First-principles data

When substitutional Ti_Hf in the TiN(001)-electrode/a-HfO2/TiN(001)-electrode stack (2.1 Å from the electrode's outer plane at interface 1, at a site bonded to 1 N + 5 O, 8.6×10¹³ per cm²) is calculated with LAK (remark: one site in one model), the defect-induced gain in Bader electrons of the electrode is -0.38 and the net Bader charge of the Ti atom is 2.11 e. When H occupying a lattice O site in a metal/oxide/metal stack of monoclinic HfO2(010) with W(110) contacts and a surplus of 5.6 O atoms per nm² (1.8 Å from the electrode's outer plane at interface 1, at a site bonded to 2 Hf + 2 W, 9.4×10¹³ per cm²) is calculated with GGA-PBEsol (remark: one site in one model), the defect-induced gain in Bader electrons of the electrode is 0.75 and the net Bader charge of the H atom is -0.54 e. We ran LAK on an O vacancy in a stack of orthorhombic Hf0.5Zr0.5O2 between TiN(111) electrodes (6.8 Å from the electrode's outer plane at interface 1, in the orthorhombic Hf0.5Zr0.5O2, at a site bonded to 1 Hf + 2 Zr, 6.3×10¹³ per cm²) (remark: one site in one model) and found that its defect-induced gain in Bader electrons of the electrode is 0.00. We ran LAK on V_O in TaN(001)/a-HfO2/TaN(001) with 4.8 additional O/nm² (9.6 Å from the electrode's outer plane at interface 2, in the amorphous HfO2, at a site bonded to 4 Hf, 8.0×10¹³ per cm²) (remark: one site in one model; unstable Bader basins) and found that its defect-induced gain in Bader electrons of the electrode is 0.00. We ran LAK on oxygen vacancy in TiN(001)/m-ZrO2(010)/TiN(001) stack with 5.5 extra O atoms per nm² (4.4 Å from the electrode's outer plane at interface 1, in the monoclinic ZrO2, at a site bonded to 4 Zr, 9.2×10¹³ per cm²) (remark: one site in one model; only metastable here) and found that its defect-induced gain in Bader electrons of the electrode is 0.40. We ran HSE06 on N in place of O in the a-SiO2 stack between Ru(0001) electrodes, with an added 1.1 O/nm² (4.4 Å from the electrode's outer plane at interface 1, in the amorphous SiO2, at a site bonded to 2 Si, 10.5×10¹³ per cm²) (remark: one site in one model; includes a false magnetism of the electrode) and found that its defect-induced gain in Bader electrons of the electrode is -0.55, its nearest-neighbour distance of the N atom (N–Si) is 1.63 Å and its net Bader charge of the N atom is -2.27 e. When interstitial-type O defect in an electrode/dielectric/electrode stack of Pt(111) and amorphous HfO2 (1.9 Å from the electrode's outer plane at interface 2, 9.9×10¹³ per cm²) is calculated with GGA-PBEsol (remark: one site in one model), the defect-induced gain in Bader electrons of the electrode is -0.76 and the net Bader charge of the O atom is -1.08 e.